First-principles data

amorphous InGaZnO4 (cooled at 3 K/ps), O atom (bonded to 1 In, 1 Ga and 2 Zn; 3.07 Å from the defect) at an O vacancy holding two H (charge +2; as one H on metal and a hydroxyl; the missing O was bonded to 1 In, 1 Ga and 2 Zn; nearest metals Ga at 1.9 Å, Zn at 2.1 Å, Zn at 2.5 Å, In at 2.6 Å and Ga at 3.5 Å) by r2SCAN (remark: such values missed their lab check; a learned potential made the glass; includes a lasting rearrangement of the glass) -> nuclear quadrupole coupling constant C_Q of ¹⁷O 2.43 MHz, electric field gradient asymmetry parameter 0.62
Mo(H2O)N adsorbed on Mo/N-terminated β-Mo2N(001) by rev-vdW-DF2 -> net Bader charge of the adsorbate -0.38 e, work function shift on adsorption at 1 adsorbate per 1.08 nm² -0.33 eV, upper end of the adsorbate's harmonic vibrational spectrum 3585 cm⁻¹
gas-phase dissociative electron attachment e⁻ + GeCp2 → GeCp⁻ (rearranged) + Cp by PBE0-D3(BJ)//ωB97X-D3(BJ) (remark: not checked against measurements) -> thermochemical threshold at 0 K 2.08 eV
the reaction Rh(C2H4)2(acac)* + O* → Rh(CH3C(O)CHC(CH2)O)(C2H4)2* + OH* on Rh(211), acac: acetylacetonate by harmonic transition-state theory on r2SCAN+rVV10//rev-vdW-DF2 (remark: the same calculation in rev-vdW-DF2 missed its lab check on barriers; the slab's lower magnetic state isn't used) -> log10 of the forward reaction rate per site in s⁻¹ at unit coverages and 200 °C 3.8, log10 of the forward reaction rate per site in s⁻¹ at unit coverages and 300 °C 5.3, log10 of the forward reaction rate per site in s⁻¹ at unit coverages and 400 °C 6.3, base-10 logarithm of the per-site reverse rate constant in s⁻¹ at 300 °C and unit coverages -10.2